Computed values

Within r²SCAN, potassium hexacyanoferrate(III) [P2₁/c] is found to have a minimum carbon–nitrogen bond distance d_min of 1.16 Å, a minimum iron–carbon bond distance d_min of 1.91 Å and a minimum potassium–nitrogen bond distance d_min of 2.77 Å. Ba1 Cs2 Se4 Th1 [P2/m] was studied in r2SCAN+rVV10, where its minimum thorium–selenium bond distance d_min equals 2.89 Å, its minimum barium–selenium bond distance d_min equals 3.22 Å and its minimum cesium–selenium bond distance d_min equals 3.54 Å. Within r2SCAN+rVV10, C₁₆H₁₈O₂ [Fdd2] is found to have a minimum carbon–hydrogen bond distance d_min of 1.08 Å, a minimum carbon–oxygen bond distance d_min of 1.35 Å and a shortest C–C distance of 1.39 Å. Within r²SCAN, Hf3 Rh4 Si4 [Immm] is found to have a minimum rhodium–silicon bond distance d_min of 2.35 Å and a minimum hafnium–silicon bond distance d_min of 2.80 Å. Within r2SCAN+rVV10, ordered GaSe₀.₅S₀.₅ [P-3m1] is found to have a minimum gallium–sulfur bond distance d_min of 2.35 Å and a minimum gallium–selenium bond distance d_min of 2.43 Å. Fe1 Ni2 Ti3 [P4/mmm] was studied in r²SCAN, where its minimum titanium–nickel bond distance d_min equals 2.54 Å and its minimum titanium–iron bond distance d_min equals 2.55 Å. C₁₄H₁₉NO₄S [P2₁] was studied in r2SCAN+rVV10, where its minimum hydrogen–oxygen bond distance d_min equals 0.99 Å, its minimum hydrogen–nitrogen bond distance d_min equals 1.02 Å, its minimum carbon–hydrogen bond distance d_min equals 1.08 Å, its minimum carbon–oxygen bond distance d_min equals 1.21 Å, its minimum carbon–nitrogen bond distance d_min equals 1.35 Å and its shortest C–C distance equals 1.39 Å. In3 Mo1 Ti4 [P4/mmm] was studied in r²SCAN, where its minimum titanium–molybdenum bond distance d_min equals 2.67 Å and its minimum titanium–indium bond distance d_min equals 2.95 Å. Within r2SCAN+rVV10, C₁₄H₁₁N₃O₅ [P-1] is found to have a minimum carbon–hydrogen bond distance d_min of 1.08 Å, a minimum carbon–oxygen bond distance d_min of 1.22 Å, a minimum oxygen–nitrogen bond distance d_min of 1.22 Å, a shortest C–C distance of 1.38 Å and a minimum carbon–nitrogen bond distance d_min of 1.40 Å. Within r²SCAN, Nb3 Sb2 V3 [R32] is found to have a minimum niobium–vanadium bond distance d_min of 2.56 Å and a minimum vanadium–antimony bond distance d_min of 2.81 Å. Bi4 La3 Sr1 [P2/c] was studied in r2SCAN+rVV10, where its minimum lanthanum–bismuth bond distance d_min equals 3.27 Å and its minimum strontium–bismuth bond distance d_min equals 3.37 Å. H2 Pa1 Te1 [Pmmn] was studied in r²SCAN, where its minimum protactinium–hydrogen bond distance d_min equals 2.22 Å and its minimum hydrogen–tellurium bond distance d_min equals 2.80 Å. Al1 La1 Ni3 Zn1 [P2/m] was studied in r²SCAN, where its minimum nickel–aluminum bond distance d_min equals 2.49 Å, its shortest Ni–Ni distance equals 2.49 Å, its minimum nickel–zinc bond distance d_min equals 2.56 Å and its minimum lanthanum–nickel bond distance d_min equals 2.97 Å. Within r²SCAN, Cu2 La3 [P4/mbm] is found to have a shortest Cu–Cu distance of 2.72 Å and a minimum lanthanum–copper bond distance d_min of 3.06 Å. Within r²SCAN, KBa2ReN4 [P21] is found to have a minimum rhenium–nitrogen bond distance d_min of 1.80 Å, a minimum potassium–nitrogen bond distance d_min of 2.63 Å and a minimum barium–nitrogen bond distance d_min of 2.64 Å. Within r²SCAN, Sc2Zr2Ag [I4/mmm] is found to have a minimum scandium–silver bond distance d_min of 2.99 Å and a minimum scandium–zirconium bond distance d_min of 3.21 Å.